DFT-r2SCAN predicts that cubic Nb [Im-3m] has a density of 8.57 g/cm³, an energy above competing phases of 0 meV/atom, a cohesive energy of 6.43 eV/atom and a states at Fermi level of 1.42 per eV per atom. Measurements on Nb (Im-3m) find a density of 8.57 g/cm³ (bc cubic, 293 K) and a cohesive energy of 733 kJ/mol (sublimation enthalpy at 298 K).
DFT-r2SCAN predicts that monoclinic LiAgZnGeO4 [Pc] has a density of 5.36 g/cm³, an energy above competing phases of 24 meV/atom and a cohesive energy of 4.20 eV/atom.
DFT-r2SCAN gives RbYO2 [R-3m] a density of 5.02 g/cm³, an energy above competing phases of -115 meV/atom and a cohesive energy of 5.59 eV/atom.
r²SCAN+rVV10 gives triclinic AuAlF8 [P-1] a density of 5.01 g/cm³, an energy above competing phases of 10 meV/atom and a cohesive energy of 3.60 eV/atom.
DFT-r2SCAN gives tetragonal FeIrAl2 [I4/mmm] a density of 9.59 g/cm³, an energy above competing phases of 14 meV/atom, a cohesive energy of 5.41 eV/atom and a states at Fermi level of 0.21 per eV per atom.
DFT-r2SCAN predicts that monoclinic CaBiZnVO6 [P2_1] has a density of 6.59 g/cm³, an energy above competing phases of 122 meV/atom and a cohesive energy of 4.98 eV/atom.
r²SCAN+rVV10 predicts that triclinic ordered Mg0.25Zn2.75Ni2Ge [P1] has a density of 8.00 g/cm³, an energy above competing phases of 43 meV/atom, a cohesive energy of 3.37 eV/atom and a states at Fermi level of 0.30 per eV per atom.
rev-vdW-DF2 gives rhombohedral Tl2Pb2S3 [R-3m] a density of 7.70 g/cm³ and an energy above competing phases of -2 meV/atom.
DFT-r2SCAN predicts that Ga3O4F [Pnnm] has a density of 4.75 g/cm³ and a cohesive energy of 4.69 eV/atom.
r²SCAN+rVV10 gives tetragonal RbTa16Si4Te16 [P4/m] a density of 8.22 g/cm³, an energy above competing phases of -1 meV/atom, a cohesive energy of 5.83 eV/atom and a states at Fermi level of 0.11 per eV per atom.
DFT-r2SCAN predicts that hexagonal SrCuSi [P6_3/mmc] has a density of 4.40 g/cm³, an energy above competing phases of 32 meV/atom, a cohesive energy of 3.83 eV/atom and a states at Fermi level of 0.62 per eV per atom.
DFT-r2SCAN gives tetragonal AcVO4 [I4_1/amd] a density of 5.79 g/cm³, an energy above competing phases of 25 meV/atom and a cohesive energy of 6.54 eV/atom.